formula, system, method, remark, initial-state O 1s core-level shift (CLS) from the mean O binding energy in the defect-free film [eV], initial-state chemical shift of the O 1s XPS binding energy from the same atom's defect-free value [eV]
am-Ga₂O₃, "O atom (bonded to 3 Ga; 2.55 Å from the defect) at an O vacancy (charge +2; the missing O was bonded to 3 Ga; nearest metals Ga at 2.4 Å, Ga at 2.5 Å, Ga at 2.7 Å, Ga at 3.1 Å and Ga at 3.7 Å)", r²SCAN, "not checked against measurements; a learned potential made the glass; includes a lasting rearrangement of the glass; without the cell's charged background, about 0.2 eV higher per unit of positive charge; with the core hole its sign may differ", 0.74, 0.61
amorphous indium gallium oxide with an atomic In:Ga ratio of 1:2, "O atom (bonded to 3 Ga; 3.82 Å from the defect) at interstitial H (charge +1; as a hydroxyl; nearest metals Ga at 2.4 Å, Ga at 2.4 Å, Ga at 3.0 Å, Ga at 3.1 Å and In at 3.4 Å)", r²SCAN, "not checked against measurements; a learned potential made the glass; without the cell's charged background, about 0.2 eV higher per unit of positive charge; with the core hole its sign may differ", 0.34, 0.11